Compound, Symmetry, Case, Functional, Remark, Result
diamond-cubic Ge, -, Mn in an interstitial position (Mnᵢ), DFT-HSE06, "an unsure finite-size correction; a lower state may be missing; spin-orbit coupling matters here, and is left out; less sure for a partly filled d or f shell; this method missed its lab check", transition level above valence band (+2/+1) 0.47 eV; transition level below conduction band (+2/+1) 0.29 eV
diamond cubic Si, Fd-3m, "pair made of Mn in an interstitial position and B on a lattice site (Mnᵢ–B_Si), most favourable atomic arrangement for each defect charge", DFT-r2SCAN, -, transition level above valence band (+1/0) 0.37 eV; pressure coefficient of the transition level's height above the valence band (+1/0) -22 meV/GPa; pressure coefficient of the transition level's depth below the conduction band (+1/0) 4 meV/GPa
ferroelectric LiTaO3, R3c, interstitial Mo, r2SCAN with HSE06 band edges, a lower state may be missing; less sure for a partly filled d or f shell; the host's gap is unsure; the guest may have taken a host atom's site, transition level above valence band (+3/+2) 4.11 eV; transition level below conduction band (+3/+2) 1.33 eV; transition level above valence band (+2/0) 4.44 eV; transition level below conduction band (+2/0) 1.00 eV
beta-N₄Si₃, -, "Si vacancy (V_Si), spin-polarized, total moment 0 μB at charge state -2 and 1 μB at charge state -3", HISS, this method missed its lab check, transition level above valence band (-2/-3) 3.40 eV; transition level below conduction band (-2/-3) 3.23 eV
trigonal FOY, -, substitutional W on the Y site (W_Y), G0W0@r2SCAN + r2SCAN relaxation energies, "spin-orbit coupling matters here, and is left out; less sure for a partly filled d or f shell; a charge may not be stable; an unsure finite-size correction; the carriers may be the host's own; the host's gap may be too narrow; not converged with the cell's size; not checked against measurements", transition level above valence band (-3/-4) 7.28 eV
"amorphous SiO₂ with one OH group to six Si, containing one interstitial Mg atom", -, average of the lowest-energy sites of the cells, HSE06 on r2SCAN geometries, not checked against measurements; the glass is a bond-switching model, transition level above valence band (+2/0) 4.27 eV
InAl7N8, Cm, "Ti on In's site, an ordered alloy", DD-RSH-CAM, less sure for a partly filled d or f shell; this method missed its lab check, transition level above valence band (+1/0) 3.89 eV; transition level below conduction band (+1/0) 1.34 eV
"h-BN (monolayer, free-standing), defect: Sb_N", -, -, dielectric-dependent range-separated hybrid r2SCAN, such values missed their lab check, transition level above valence band (+1/0) 1.19 eV; transition level relative to the vacuum level (+1/0) -6.65 eV; transition level above valence band (0/-1) 6.78 eV; transition level relative to the vacuum level (0/-1) -1.07 eV
monoclinic O₂Zr, P2₁/c, Mo in an interstitial position (Moᵢ), DD-RSH-CAM, a lower state may be missing; less sure for a partly filled d or f shell; this method missed its lab check, transition level above valence band (+5/+4) 2.18 eV; transition level below conduction band (+5/+4) 4.11 eV; transition level above valence band (+4/+3) 2.58 eV; transition level below conduction band (+4/+3) 3.71 eV; transition level above valence band (+3/+2) 3.49 eV; transition level below conduction band (+3/+2) 2.80 eV
an adatom of Sb on free-standing monolayer PdSe2 (pentagonal), -, -, r2SCAN+rVV10, such values missed their lab check, transition level above valence band (+1/0) 0.26 eV; transition level below conduction band (+1/0) 1.35 eV; transition level relative to the vacuum level (+1/0) -5.35 eV; transition level above valence band (0/-1) 1.34 eV; transition level below conduction band (0/-1) 0.27 eV; transition level relative to the vacuum level (0/-1) -4.27 eV
2H-MoS₂, P6₃/mmc, Ru in an interstitial position (Ruᵢ), r2SCAN+rVV10 with HSE06 band edges, a lower state may be missing; less sure for a partly filled d or f shell; a charge may not be stable, transition level above valence band (-1/-2) 1.22 eV; transition level below conduction band (-1/-2) 0.26 eV
quartz (O₂Si), P3₂21, H in an interstitial position (Hᵢ), DD-RSH-CAM, the host's gap may be too wide; this method missed its lab check, transition level above valence band (+1/-1) 7.29 eV; transition level below conduction band (+1/-1) 3.63 eV
monoclinic HfO₂, -, "substitutional Cu on the Hf site (Cu_Hf), total magnetization (μB): 2 for q = -1, 1 for q = -2, metastable minimum for q = -2", HISS, the spin is unsure; this method missed its lab check, transition level above valence band (-1/-2) 1.94 eV; transition level below conduction band (-1/-2) 4.64 eV
zinc-blende InAs, F-43m, Nb on In's site, DFT-HSE06, "spin-orbit coupling matters here, and is left out; less sure for a partly filled d or f shell; a charge may not be stable; this method missed its lab check", transition level above valence band (+2/+1) 0.03 eV; transition level below conduction band (+2/+1) 0.40 eV
wurtzite GaN, P6₃mc, "Pt in an interstitial position (Ptᵢ), spin-polarized, total moment 0 μB at charge state +2 and 1 μB at charge state +1", DFT-HSE06, -, transition level above valence band (+2/+1) 0.74 eV; transition level below conduction band (+2/+1) 2.48 eV
zinc blende Ge₀.₅Si₀.₅, -, Al in an interstitial position (Alᵢ), DD-RSH-CAM + a hydrogenic model with r2SCAN's band mass, a lower state may be missing; this method missed its lab check, transition level above valence band (+1/0) 0.99 eV; transition level below conduction band (+1/0) 0.02 eV
bixbyite In₂O₃, Ia-3, "substitutional Al on the In site (Al_In), at the 8a Wyckoff position with 6 O nearest neighbours, average distance 2.18 Å", r2SCAN with HSE06 band edges + a polaron self-interaction correction, a charge may not be stable; the host's gap may be too narrow; the carriers probably lie mostly on the host's atoms, transition level above valence band (+1/0) 0.55 eV; transition level below conduction band (+1/0) 2.06 eV
cubic AsB, F-43m, Ti in an interstitial position (Tiᵢ), DFT-HSE06, a lower state may be missing; less sure for a partly filled d or f shell; a charge may not be stable; this method missed its lab check, transition level above valence band (+2/+1) 0.26 eV; transition level below conduction band (+2/+1) 1.57 eV
interstitial C inside the layer in free-standing monolayer 1T-SnS2, -, -, r2SCAN+rVV10+SOC, the same atoms are lower as another defect; such values missed their lab check, transition level above valence band (-1/-2) 2.62 eV; transition level below conduction band (-1/-2) -0.66 eV; transition level relative to the vacuum level (-1/-2) -4.49 eV
GaInO₄Zn, P2/m, "substitutional Se on the O site (Se_O), cation-ordered model, O sublattice site surrounded by 2 Ga + 2 Zn at 2.03 Å on average, spin moment 1 μB at charge +1 and 0 μB at charge 0, higher-energy local minimum at charge 0", DFT-HSE06, one charge is never the lowest (negative U), transition level above valence band (+1/0) 1.23 eV; transition level below conduction band (+1/0) 1.79 eV
nitrogen substituting for oxygen in amorphous indium gallium oxide with In:Ga = 1:5, -, "O site, originally CN = 3 with r(O–Ga) = 1.87, 1.89 Å and r(O–In) = 2.13 Å", DFT-HSE06, "a learned potential made the glass; not checked against measurements, and a related check on crystals missed; one site in one model", transition level above valence band (+1/-1) 1.92 eV
ordered Hf₀.₅Zr₀.₅O₂, Pc, "pair made of substitutional F on the O site and substitutional Al on the Hf site (F_O–Al_Hf), chemically ordered alloy, most stable configuration at every charge state", DFT-r2SCAN, one charge would lose its carrier to a band; not checked against measurements, transition level above valence band (0/-1) 4.57 eV; pressure coefficient of the transition level's height above the valence band (0/-1) 17 meV/GPa; pressure coefficient of the transition level's depth below the conduction band (0/-1) -4 meV/GPa
O2 on Se's site in free-standing monolayer 2H-MoSe2, -, -, r2SCAN+rVV10, such values missed their lab check, transition level above valence band (+1/0) -0.30 eV; transition level below conduction band (+1/0) 1.87 eV; transition level relative to the vacuum level (+1/0) -5.88 eV; transition level above valence band (0/-1) 1.78 eV; transition level below conduction band (0/-1) -0.21 eV; transition level relative to the vacuum level (0/-1) -3.80 eV
rutile F₂Mg, P4₂/mnm, O in an interstitial position (Oᵢ), DD-RSH-CAM, a lower state may be missing; the host's gap may be too wide; this method missed its lab check, transition level above valence band (+1/0) 5.02 eV; transition level below conduction band (+1/0) 9.18 eV; transition level above valence band (0/-1) 7.92 eV; transition level below conduction band (0/-1) 6.29 eV
4H-CSi, -, "native Si interstitial (Siᵢ), total magnetization (μB): 0 for q = +4, 1 for q = +3, metastable minimum for q = +3", DD-r2SCAN, one charge is never the lowest (negative U); an unsure charge correction, transition level above valence band (+4/+3) 1.94 eV; transition level below conduction band (+4/+3) 1.57 eV
wurtzite BeO, P63mc, Ga on Be's site, DD-RSH-CAM, an unsure finite-size correction; the host's gap may be too wide; this method missed its lab check, transition level above valence band (-3/-5) 11.27 eV; transition level below conduction band (-3/-5) 0.41 eV
Si_Ga in free-standing monolayer GaSe, -, -, rev-vdW-DF2, a carrier spreads over the cell; one charge is never the lowest in HSE06 (negative U); its spin or shape changed in this method; such values missed their lab check, transition level above valence band (+1/0) 1.46 eV; transition level below conduction band (+1/0) 0.40 eV; transition level relative to the vacuum level (+1/0) -4.56 eV; transition level above valence band (0/-1) 1.89 eV; transition level below conduction band (0/-1) -0.03 eV; transition level relative to the vacuum level (0/-1) -4.13 eV
Cu_i in amorphous La₂O₃, -, average of the lowest-energy sites of the cells, HSE06 on r2SCAN geometries, not checked against measurements; a learned potential made the glass, transition level above valence band (+2/+1) 1.13 eV
zinc-blende GaAs, F-43m, interstitial Ti, DD-RSH-CAM, "a lower state may be missing; spin-orbit coupling matters here, and is left out; less sure for a partly filled d or f shell; this method missed its lab check", transition level above valence band (+2/+1) 0.70 eV; transition level below conduction band (+2/+1) 0.87 eV
ordered In₀.₇₅Al₀.₂₅As, P-43m, "substitutional Sn on the As site (Sn_As), chemically ordered alloy", DD-RSH-CAM, "spin-orbit coupling matters here, and is left out; this method missed its lab check", transition level above valence band (+1/0) 0.16 eV; transition level below conduction band (+1/0) 0.99 eV; transition level above valence band (0/-1) 0.57 eV; transition level below conduction band (0/-1) 0.59 eV
substitutional C on the Se site in a freestanding puckered GeSe monolayer, -, -, DFT-HSE06, such values missed their lab check, transition level above valence band (0/-1) 1.11 eV; transition level below conduction band (0/-1) 0.79 eV; transition level relative to the vacuum level (0/-1) -4.00 eV; transition level above valence band (-1/-2) 1.81 eV; transition level below conduction band (-1/-2) 0.10 eV; transition level relative to the vacuum level (-1/-2) -3.30 eV
greenockite (CdS), -, substitutional Fe on the Cd site (Fe_Cd), DFT-HSE06, less sure for a partly filled d or f shell; this method missed its lab check, transition level above valence band (+1/0) 0.74 eV; transition level below conduction band (+1/0) 1.49 eV